Calculated properties

crystal & space group & system & theory & remark & result \\
\hline
hydroxylated anatase TiO2(001) surface with a terminal OH density of 4.7 nm⁻² & - & reaction O-H* + O-TiF3* → (O)2TiF2* + HF (later ligand exchange; following O-H* + TiF4 → O-TiF3* + HF; the grafted Ti is bonded to one O and one OH of the surface), in-plane supercell area 1.28 nm² & transition-state theory on rev-vdW-DF2//r2SCAN+rVV10 & r2SCAN+rVV10 missed its lab check on barriers; the products lie above the transition state & log10 of the rate coefficient for crossing the barrier, in s⁻¹, at 100 °C 5.9; log10 of the rate coefficient for crossing the barrier, in s⁻¹, at 200 °C 7.4; log10 of the rate coefficient for crossing the barrier, in s⁻¹, at 300 °C 8.4; log10 of the rate coefficient for crossing the barrier, in s⁻¹, at 400 °C 9.1 \\
4H-carborundum & - & selenium substitutional on carbon, 4H polytype, charge +1, spin 1/2, on the hexagonal site of C, about Cs symmetry, nucleus: Si with 4 C at 1.88 to 1.90 Å, 2.68 Å from the atom with the most spin & hybrid DFT (HSE06) & the isotropic part lacks core polarization & A_iso(²⁹Si) 3.78 MHz; axial spin-dipolar term b of the ²⁹Si A-tensor (A∥ = a_iso + 2b) -2.02 MHz \\
amorphous GaZnO_x (Ga/Zn = 2/1) & - & Ga atom (bonded to 4 O; 2.48 Å from the defect) at interstitial H (charge +1; as a hydroxyl; nearest metals Ga at 2.4 Å, Zn at 2.5 Å, Ga at 2.5 Å, Ga at 2.6 Å and Zn at 3.3 Å) & LAK on r2SCAN geometries & such values missed their lab check; a learned potential made the glass; the sign means little, as η is near 1 & ⁷¹Ga quadrupolar coupling constant C_Q -10.8 MHz \\
a-SiO2 surface at a coverage of 4.1 OH/nm² & - & band of the bend of OH bonded to Si (the highest in wavenumber of 3 such; one mode per cell) at the reacting site before the step O-H* + Si(nPr)(OMe)3 → O-Si(OMe)3* + C3H8, 1.5 nm² per periodic cell & r2SCAN+rVV10 & not checked against measurements; one small patch, and a learned potential made the glass & per-cell infrared absorption intensity for light polarized normal to the surface 29 km/mol \\
amorphous In-Ga-Zn oxide (In:Ga:Zn = 1:2:1) & - & O atom (bonded to 2 Ga and 1 Zn at 1.89 to 1.98 Å), defect-free, quenched sample 8 & HSE06 on r2SCAN geometries & such values missed their lab check; a learned potential made the glass & oxygen-17 quadrupolar coupling C_Q 4.19 MHz \\
breaking of the Si-N bond by F⁻(aq) in silicon nitride modeled as the cluster Si(OH)3-NH2 & - & 6 extra explicit H2O, [etchant] = 1 M, associative pathway & ωB97M-V/C-PCM//B3LYP-D4 & this method missed its lab check & reactant-complex free energy at 25 °C, referenced to the free reactants 15.7 kJ mol⁻¹; Gibbs energy of activation Δ‡G for TS1 measured from the isolated reactants (formation of the Si-F bond, 25 °C) 43.2 kJ mol⁻¹; Gibbs free energy of the intermediate (adduct) relative to the separated reactants at 25 °C 8.4 kJ mol⁻¹; Gibbs energy of the Si–N cleavage transition state (TS2) at 25 °C measured from the reactants at infinite separation 9.2 kJ mol⁻¹; relative free energy of the product complex (PC) at 25 °C, with the sum of the isolated reactants set to zero -33.2 kJ mol⁻¹ \\
Ge-Si bond oxidation by H2O2 + NH3 in water (SiGe, cluster model GeH(OH)2-SiH3) & - & microsolvated by 3 additional waters, 1 M etchant with its components preassociated, oxidation via a stepwise route & ωB97M-V/SMD//B3LYP-D4 & this method missed its lab check; ωB97M-V's barriers for Ge and SiGe are far above those from measured etch rates & ΔG‡ at 25 °C (maximum rise in G from the reactants or any prior minimum) 53.3 kJ mol⁻¹; per-bond log10 TST rate (rate in s⁻¹) for 1 M preassociated etchant at T = 25 °C 3.5 \\
rock-salt MgO with 4 Cd for Mg in 16 formula units & - & one quasi-random cell, stress-free, space group P1, pseudocubic axes a ≤ b ≤ c, single domain at 0 K and fixed strain & DFT (LDA) & not checked against measurements; r2SCAN+rVV10 misses the rise in permittivity seen in real (Be,Mg)O films & dielectric constant along c between fields of ±1 MV/cm 14.6; P_c(E_c = 1 MV/cm) − P_c(0) for a field along c 1.21 μC cm⁻²; stored energy density at 1 MV/cm along the c axis 0.60 J/cm³ \\
amorphous In-Zn oxide (In:Zn = 1:5) & - & Zn atom (bonded to 5 O; to 4 O without the defect; 2.57 Å from the defect) at an O vacancy holding two H (charge +2; as one H on metal and a hydroxyl; the missing O was bonded to 2 In and 2 Zn; nearest metals Zn at 1.9 Å, Zn at 1.9 Å, In at 2.6 Å, In at 2.9 Å and Zn at 3.3 Å) & DFT (r2SCAN) & such values missed their lab check; a learned potential made the glass & ⁶⁷Zn C_Q 17.3 MHz; electric-field-gradient (EFG) asymmetry η 0.30 \\
hafnium zirconate & Pc, No. 7 & complex formed by a lanthanum substitutional on zirconium and a tungsten substitutional on hafnium, polar orthorhombic phase, Hf and Zr in alternate (001) planes, charge 0, spin 1/2, about C1 symmetry, nucleus: Hf with 7 O at 2.04 to 2.25 Å, 3.84 Å from the atom with the most spin & hybrid DFT (HSE06) & hardly checked against measurements for such a metal; the isotropic part lacks core polarization & Hf-177 isotropic HFCC 4.24 MHz; dipolar ¹⁷⁷Hf hyperfine coupling constant T (A∥ = a_iso + 2T) 0.43 MHz \\
amorphous InGaO_x (In/Ga = 1/5) & - & O atom (bonded to 3 Ga; 2.98 Å from the defect) at an O vacancy holding one H (charge -1; as H on metal; the missing O was bonded to 1 In and 2 Ga; nearest metals Ga at 1.6 Å, Ga at 2.0 Å, In at 2.2 Å, Ga at 3.3 Å and Ga at 3.3 Å) & DFT (r2SCAN) & not checked against measurements; a learned potential made the glass; metals trap two of the electrons, and in HSE06 such forms are almost never as stable as charge +1; without the cell's charged background, about 0.2 eV higher per unit of positive charge; with the core hole its sign may differ & initial-state contribution to the O 1s binding energy shift from the average over O atoms in the defect-free film 0.02 eV; initial-state oxygen 1s core-electron binding energy minus that of the same atom without the defect 0.15 eV \\
SiCl2F adsorbed on Si/Ti-terminated Ti5Si3(0001) & - & - & rev-vdW-DF2 & this method missed its lab check; the program warned about an electronic state & formation energy referenced to gas-phase HF, SiH4, HCl and H2 -5.20 eV \\
monoclinic HfO2 & P21/c & Nb on Hf's site next to a vacancy of O, charge -2, spin 1/2, on the O site with 4 Hf at a mean 2.20 Å, about C1 symmetry, nucleus: Hf with 7 O at 2.04 to 2.28 Å, 3.45 Å from the atom with the most spin & PBEsol on HSE06 geometries & - & integrated spin magnetization in the atom's Voronoi volume 0.003 electrons \\
P-4m2 phase of GaAlAs2 in which silicon substitutes for 12.5% of the aluminum atoms (1.4×10²¹ dopants per cm³) & - & ordered alloy, neutral dopants in a periodic supercell, undoped r2SCAN lattice parameters, without SOC & TASK on r2SCAN geometries & not checked against measurements; the sampled k-points may miss some valleys & E_F − E_C 0.543 eV \\
oxygen vacancy near the interface of silicon (001) with SiO2 & - & 0.0 Å into the Si from interface 1, total charge 0, reaction: among the atoms of Si-Si + HCl, a step that breaks Si-Si and Cl-H and forms Si-H, Si-H and Si-Cl & hybrid DFT (HSE06) & one path at one site in one model; a more direct path may be much lower; not checked against measurements & forward energy barrier 1.18 eV; E_TS − E_FS 0.55 eV \\
H-terminated Si(100)-(2×1) (one H per dimer atom) & - & band of the antisymmetric Mo-N stretch of N bonded to C and Mo (mixed with the C-N stretch of N bonded to C and Mo; rock of CH3 bonded to C; one mode per cell) at the reacting site after the step Si-H* + Mo(NtBu)2(NMe2)2 → Si-Mo(NtBu)2(NMe2)* + HNMe2, 1.2 nm² per periodic cell & DFT (PBEsol) & the product may have lower forms & harmonic vibrational frequency 1111 cm^-1 \\